DFT results

r²SCAN+rVV10 run on one O2 molecule on free-standing pristine monolayer InSe (remark: r2SCAN+rVV10 missed its lab check on the few such cases measured; the molecule can also react with the sheet) finished: adsorption energy at the physisorption minimum (negative for binding) = -0.094 eV